| Compound | Case | Theory | Remark | Result |
|---|---|---|---|---|
| *SiH<sub>2</sub>N(CH<sub>3</sub>)<sub>2</sub> → *SiHN(CH<sub>3</sub>)<sub>2</sub> + *H on the Co/Si-terminated CoSi<sub>2</sub>(110) facet | - | RPBE//rev-vdW-DF2 | the top lies below the separated reactants or products | activation energy from the adsorbed reactant -0.27 eV |
| reaction Sc(N(CH3)2)3* → Sc(N(CH3)2)2* + N(CH3)2* on Al/Sc-terminated Al3Sc(111) precovered with 5.4 C2H5 per nm² | 2.03 nm² cell | r2SCAN+rVV10//rev-vdW-DF2 | the same calculation in rev-vdW-DF2 missed its lab check on clean surfaces' barriers; the layer rearranges into a higher form than its reference, and a lower one may exist | activation energy from the adsorbed reactant 1.97 eV; saddle-point energy with respect to the gaseous reactant 0.93 eV |
| reaction Al(CH3CH(CH2)CH3)2(acac)* → Al(CH3CH(CH2)CH3)(acac)* + CH3CH(CH2)CH3* on Al/Cu-terminated θ-CuAl2(101) | acac: acetylacetonate | rev-vdW-DF2 | this method missed its lab check | activation energy from the adsorbed reactant 0.47 eV; saddle-point energy with respect to the gaseous reactant -0.74 eV |
| the reaction MoO2(acac)2* → MoO2(CH3C(O)CHC(CH2)O)(acac)* + H* on Mo(321) precovered with 1.2 acac per nm² | 1.67 nm² cell, acac: acetylacetonate | optB88-vdW//rev-vdW-DF2 | the same calculation in rev-vdW-DF2 missed its lab check on clean surfaces' barriers | activation energy from the adsorbed reactant 0.55 eV; saddle-point energy with respect to the gaseous reactant -5.56 eV |
| splitting of Ru(CO)<sub>5</sub>* into Ru(CO)<sub>4</sub>* and CO* on the aluminum-terminated (100) face of RuAl already carrying 16.1 adsorbed hydrogen atoms per square nanometer | 1.61 nm² cell | RPBE//rev-vdW-DF2 | - | activation energy from the adsorbed reactant 0.25 eV; transition-state energy relative to that on the clean surface, both referenced to the gas phase 0.30 eV |
| conversion of adsorbed Ru(acac)2(CO)<sub>2</sub> into adsorbed Ru(CH<sub>3</sub>C(O)CHC(CH<sub>2</sub>)O)(acac)(CO)<sub>2</sub> plus adsorbed H on Ru(10-15) covered beforehand with 5.9 Si per nm² | 1.69 nm² cell, acac: acetylacetonate | RPBE//rev-vdW-DF2 | the reactant is unbound in this method, so this means little | activation energy from the adsorbed reactant 0.70 eV |
| the reaction cyclo[C(CHCH3)CHCHCHCH]* → cyclo[C(CHCH2)CHCHCHCH]* + H* on Al-terminated NiAl(100) | - | RPBE//rev-vdW-DF2 | the barrier may be too low, as DFT didn't follow the whole path | activation energy from the adsorbed reactant 0.95 eV; saddle-point energy with respect to the gaseous reactant -1.00 eV |
| reaction Rh(Me-amd)(CO)2* → Rh(Me-amd)(CO)* + CO* on Rh(111) precovered with 10.2 Si per nm² | 1.57 nm² cell, Me-amd: N,N'-dimethylacetamidinate | optB88-vdW//rev-vdW-DF2 | the same calculation in rev-vdW-DF2 missed its lab check on clean surfaces' barriers; the surface itself rearranges; the barrier may be too high, as the path starts above the reactants' lowest state | activation energy from the adsorbed reactant 0.95 eV |